First-principles data

Ge2Sb2Se5 (P-3m1, #164), neutral point defect Vac_Se, site 2d at 1/3 2/3 0.8, Se-rich / r2SCAN+rVV10 / defect formation energy: 1.62 eV
SrPdIn2 (Cmcm, #63), neutral point defect Vac_Pd, Pd-rich / DFT (r2SCAN) / defect formation energy: 1.65 eV
TiAuAl (P63/mmc), neutral Al vacancy, Al-rich / DFT (r2SCAN) / defect formation energy: 2.00 eV
ordered ScTiGe0.5Si0.5 (P4mm, #99), neutral point defect Vac_Ti, Ti-rich / DFT (r2SCAN) / defect formation energy: 2.44 eV
Ag2InBSe4 (I-4), neutral Se vacancy, Se-rich / DFT (r2SCAN) / defect formation energy: 1.70 eV
magnesium peroxide (Pa-3, #205), neutral point defect Vac_Mg, Mg-rich / DFT (r2SCAN) / defect formation energy: 8.81 eV
Ho3ReB7 (Cmcm, #63), neutral point defect Vac_B, site 4c at 0 0.46 0.25, B-rich / DFT (r2SCAN) / defect formation energy: 2.13 eV
CaMo6S8 (R-3, #148), neutral point defect Vac_Ca, Ca-rich / DFT (r2SCAN) / defect formation energy: 4.83 eV
TiRuP (P-62m, #189), neutral point defect Vac_Ti, Ti-rich / DFT (r2SCAN) / defect formation energy: 2.46 eV
ordered GaAs0.25P0.75 (P-43m, #215), neutral point defect Vac_P, P-rich / DFT (r2SCAN) / defect formation energy: 3.89 eV
MgB4 (Pnma), neutral B vacancy, site 8d at 0.13 0.06 0.44, B-rich / DFT (r2SCAN) / defect formation energy: 3.05 eV
BaAg2Te2 (Pnma), neutral Te vacancy, site 4c at 0.31 0.25 0.52, Te-rich / r2SCAN+rVV10 / defect formation energy: 2.00 eV